| Formula | Space group | System | Theory | Work function Φ [eV] |
|---|---|---|---|---|
| B19 TiPd(100) | #51 | t_film = 6.8 Å | TASK | 3.68 |
| RuIrNi2Al4 | R-3m | (11-20) surface, 10.4 Å film | r2SCAN | 4.93 |
| Y2Rh2Zn(010) | #15 | t_film = 5.3 Å | PBEsol | 3.24 |
| SnAs(100) | #107 | t_film = 4.0 Å | r2SCAN | 4.80 |